Computed values

- ThTe(110) (Pm-3m) on a C(111) (Fd-3m) substrate: r2SCAN+rVV10 shortest interfacial contact distance 2.29 Å
- β-Ga2O3(100)–NbAu2 interface: r2SCAN interfacial energy 0.48 J/m^2
- Y5Ge3(10-10) (P63/mcm) on a CrSi2(10-10) (P6222) substrate: r2SCAN+rVV10 shortest interfacial contact distance 2.46 Å
- MgTe(11-20) (P63mc) on a HfO2(110) (Fm-3m) substrate: r2SCAN+rVV10 ideal work of separation 1.00 J/m^2, shortest interfacial contact distance 1.93 Å, dipole-induced potential shift at the interface 2.59 eV
- interface of ZnO with MgZnO (Mg content 25%), strained to GaN (0001): HSE06 with spin–orbit coupling conduction band lineup (second layer measured from the first layer) 0.338 eV, computed bandgap of the first layer 2.459 eV, computed bandgap of the second layer 3.022 eV
- ZnO(11-20) (P63mc) on a Ba3As2O8(0001) (R-3m) substrate: r2SCAN+rVV10 ideal work of separation 0.77 J/m^2, shortest interfacial contact distance 2.08 Å, dipole-induced potential shift at the interface 2.46 eV
- CdS(111)A (F-43m) on a Fe2O3(0001) (R-3c) substrate: r2SCAN+rVV10 ideal work of separation 1.17 J/m^2, shortest interfacial contact distance 2.29 Å, dipole-induced potential shift at the interface 0.31 eV
- Si in place of Ge at the interface of NiGe(101) on Ge(111), 1.79×10¹⁴ per cm²: r2SCAN (remark: an idealized interface; this method failed its lab check) energy on the Ge site in the third NiGe atomic layer relative to the main interface site 0.00 eV, E(Ge site, bulk NiGe) − E(main interface site) -0.08 eV
- TiSi on Si(110), with segregated La: r2SCAN interfacial energy 1.06 J/m^2
- interface of AlGaN (Al content 31.25%) with AlN, strained to Al0.3125Ga0.6875N (0001): HSE06 with spin–orbit coupling (remark: this method failed a lab check: barrier for holes) valence band lineup (first layer measured from the second layer) 0.352 eV
- Sr2Ta2O7(010) (Cmcm) on a Se(10-10) (P3121) substrate: r2SCAN+rVV10 ideal work of separation 0.32 J/m^2, shortest interfacial contact distance 2.97 Å, dipole-induced potential shift at the interface 0.42 eV
- Fm-3m Ag(111) on F-43m InAs(111)A: r2SCAN+rVV10 (remark: this method failed a lab check: work of separation) ideal work of separation 1.05 J/m^2